formula  symmetry  system  functional  result
ZnCd₂SeTeS  No. 9  -  HSE06  theoretical band gap 1.93 eV
AuBa₂P  No. 225  +1.5% biaxial strain in (111), no Poisson relaxation  PBEsol  theoretical smallest direct gap 0.791 eV
AgBa₂Sb  No. 160  -  PBEsol  mean electron effective mass 0.39 electron masses
NbVO5  P4/nmm  at 6 GPa  r²SCAN  volume 12.7 Å³ per atom